Calculated properties

Rb3Y3NbS8 (R-3m) by r²SCAN+rVV10 → electron DOS effective mass 2.5 m0, 300 K effective density of conduction-band states N_C 1e+20 cm⁻³, CB1–CB2 separation within the CBM spin channel 0.01 eV, m_h* 5.6 m0, density-of-states mass m_d* for holes 5.8 m0, 300 K effective density of valence-band states N_V 3.5e+20 cm⁻³
monoclinic CaBi(BF₄)F₆ (P2₁/c, #14) by r²SCAN shifted to the HSE06 gap → long-wavelength limit of the optical refractive index n_∞ 1.47, optical permittivity ε_opt 2.17, refractive index at 589 nm 1.49, Δn(λ → ∞) 0.020, birefringence (λ = 589 nm) 0.023, constringence 49
orthorhombic Ag₇Zn₂Ga₂ (Imm2, #44) by r²SCAN → average Bader volume per Ag atom 18.1 Å³, average Bader volume per Zn atom 13.5 Å³, average Bader volume per Ga atom 14.8 Å³
V2CrRh (P4/mmm) by r²SCAN → average interband contribution to Im(ε) in the 800–2500 nm range 46
PtAg3Au4 (Immm) by r²SCAN → unscreened Drude plasma energy 6.95 eV, lowest unscreened intraband plasma energy over electric-field directions 6.14 eV, Q_LSP (−ε′/ε″) at 633 nm 1.1, solar absorptance α_s (opaque) 25 %, daylight transmission at 10 nm thickness 37 %, width of the photon-energy range with hyperbolic dispersion 0.00 eV
quadruple perovskite TmCu₃Fe₄O₁₂ (Im3̄, #204) by r²SCAN+U (remark: 4f levels left out) → energy above the ground-state hull 61 meV atom⁻¹, crystallographic density D_x 6.48 g/cm³, non-4f contribution to the total magnetic moment 0.00 μB per formula unit
PuHCl (R-3m) by r²SCAN+rVV10 shifted to the HSE06 gap → calculated onset energy in excess of the band gap E_g 0.50 eV, direct absorption onset at α = 10 μm⁻¹ 1.61 eV, direct absorption coefficient at 589 nm 32 per μm, theoretical maximum power conversion efficiency of a 0.5 μm thick solar cell from direct absorption 18.6 %
tetragonal Sr₅Pt₂Au (I4/mcm, #140) by r²SCAN → PDOS(E_F) of strontium 4d orbitals per eV per atom of Sr 0.54, PDOS(E_F) of platinum 5d orbitals per eV per atom of Pt 0.12, PDOS(E_F) of gold 5d orbitals per eV per atom of Au 0.038
tetragonal V₅Mn₄Co (P4/mmm, #123) by r²SCAN → CIELAB lightness 76, a* 0.00, CIELAB b* (+ yellow, − blue) -2, metric chroma C*_ab 2
triclinic C₁₆H₁₅N₃O₃S (P1̄, #2) by r²SCAN+rVV10 → N 2p electron count per atom (filled states) 3.5, barycentre of the filled part of the N 2p band referenced to the valence band edge E_v -4.48 eV, S 3p electron count per atom (filled states) 1.5, barycentre of the filled part of the S 3p band referenced to the valence band edge E_v -7.77 eV
LiPaNpO6 (P-31c) by r²SCAN → magnetic moment per atom 0.00 μB per atom
tetragonal SrLaRh₂N₂ (P4̄m2, #115) by r²SCAN → Rh–N nearest-neighbor distance 1.90 Å, La–N nearest-neighbor distance 2.64 Å, Sr–N nearest-neighbor distance 2.73 Å
Ba2CuGa4Ge3 (P-4m2) by r²SCAN → atomic volume 22.2 Å³ per atom
orthorhombic BiSb₂Se₄ (Cmcm, #63) by r²SCAN+rVV10 → plasma energy 3.14 eV, rms electron group velocity at E_F 4.89 ×10⁵ m/s, ρλ 26.3 ×10⁻¹⁶ Ω m², ħω_p,min 2.68 eV, ω_p,max 3.64 eV, product of resistivity and electron mean free path along the most favourable axis 21.8 ×10⁻¹⁶ Ω m²
orthorhombic Ca₇Pd₂Ag₂ (Imm2, #44) by r²SCAN → CIELAB lightness 84, a* 1, CIELAB b* (+ yellow, − blue) 12, metric chroma C*_ab 12
rhombohedral Rb₄CeAc₃O₈ (R3̄m, #166) by r²SCAN+U → ΔE_f -2.84 eV atom⁻¹
monoclinic Eu₂Au₂Sn₅ (P2₁/m, #11) by r²SCAN → Eu 5d electron count per atom (filled states) 1.8, occupied Eu 5d band centre relative to E_F -3.28 eV, Eu 4f electron count per atom (filled states) 6.9, occupied Eu 4f band centre relative to E_F -0.42 eV, Au 5d electron count per atom (filled states) 9.6, occupied Au 5d band centre relative to E_F -5.15 eV
tetragonal CaYPt₄Si₄ (P4mm, #99) by r²SCAN → width of the photon-energy range with hyperbolic dispersion 0.00 eV, average interband contribution to Im(ε) in the 800–2500 nm range 35
tetragonal Ti₅MoRh₄ (P4/mmm, #123) by r²SCAN → average Bader volume per Ti atom 9.7 Å³, average Bader volume per Mo atom 20.0 Å³, average Bader volume per Rh atom 20.2 Å³
K2TiOSe2 (C2/m) by r²SCAN+rVV10 → electron DOS effective mass 7.4 m0, 300 K effective density of conduction-band states N_C 5e+20 cm⁻³, energy offset of the second conduction band from the first 0.05 eV, m_h* 2.2 m0, density-of-states mass m_d* for holes 3.1 m0, 300 K effective density of valence-band states N_V 1.4e+20 cm⁻³
BaHg2Tl2 (P42/mnm) by r²SCAN → mean atoms-in-molecules (AIM) charge on Ba 1.31 e, mean atoms-in-molecules (AIM) charge on Hg -0.45 e, mean atoms-in-molecules (AIM) charge on Tl -0.20 e
hexagonal Zr₁₀Bi₃Sb₃ (P6̄2m, #189) by r²SCAN → plasma energy 2.18 eV, rms electron group velocity at E_F 2.32 ×10⁵ m/s, ρλ 27.6 ×10⁻¹⁶ Ω m², ħω_p,min 1.13 eV, ω_p,max 3.42 eV, product of resistivity and electron mean free path along the most favourable axis 12.5 ×10⁻¹⁶ Ω m²
orthorhombic ZrBe (Cmcm, #63) by r²SCAN → largest sphere-integrated spin magnetisation 0.20 Bohr magnetons
orthorhombic U₃Ni₄P₄ (Immm, #71) by r²SCAN → U 6d electron count per atom (filled states) 2.9, U 5f electron count per atom (filled states) 3.0, occupied U 5f band centre relative to E_F -0.72 eV, Ni 3d electron count per atom (filled states) 8.8, occupied Ni 3d band centre relative to E_F -2.50 eV, P 3p electron count per atom (filled states) 3.5